At the HSE06 on r²SCAN+rVV10 geometries level, a T-phase (P42/nmc) Hf0.5Zr0.5O2 (001) film with 6 layers of metal ions and vacuum on both sides (indexed on a 3.6 × 3.6 × 5.2 Å cell, Hf and Zr in alternate planes, at -1.5% biaxial strain, bare) (remark: this method missed its lab check; the k-mesh can miss a band edge) shows a mean bulk-based ionization potential (IP) of the top and bottom surfaces of 8.96 eV.

According to one-shot HSE06 on r²SCAN+rVV10 orbitals and geometries, a free-standing (011) slab of monoclinic (P21/c) HfO2 with 8 cation layers (at -3% biaxial strain, bare) (remark: not checked against measurements; the k-mesh can miss a band edge) has a mean IE of the two faces of 8.10 eV, an electron affinity E_vac − EC (avg. of both sides) of 2.22 eV and a calculated energy band gap (counting any surface states) of 5.87 eV.

At the r²SCAN+rVV10 level, a free-standing (111) film of 8 cation layers cut from polar orthorhombic (Pca21) ZrO2 (polar axis c, with 4 H2O taken up on each face and 1 × (H⁺ taken off on the positive face and H⁺ added on the negative face) per 46 Å² cell) (remark: not checked against measurements; some molecules are loosely bound and turn easily; sensitive to the arrangement of H; the k-mesh can miss a band edge) shows an ionization energy at the positive polar face of 6.31 eV, an ionization potential of the negatively polarized surface of 5.35 eV, an E_vac − E_CBM at the positive polar face of 1.95 eV, an electron affinity of the negative polar surface of 0.98 eV and a calculated energy band gap (counting any surface states) of 4.36 eV.